DFT results

crystal; system; functional; remark; E_sol (α-cristobalite in, m-HfO2 out) [eV per Si]
unsupported (111) nanosheet comprising 6 cationic layers of orthorhombic Pca21-Hf0.5Zr0.5O2; polar axis c, Hf and Zr in alternate planes, with 1 × (OH⁻ added on the positive face and H⁺ added on the negative face), doped with 1 Si for Hf per 45 Å² cell, dopants in the middle layers; LDA on r2SCAN+rVV10 geometries; not checked against measurements; 1.886